Compound & Symmetry & Functional & Result \\
\hline
monoclinic Pb$_{3}$Hg$_{2}$S$_{5}$ & C2/m & N12 & theoretical minimum direct band gap 1.014 eV \\
hexagonal KScS$_{2}$ & P6$_{3}$/mmc & WC & electron band mass 0.71 mₑ \\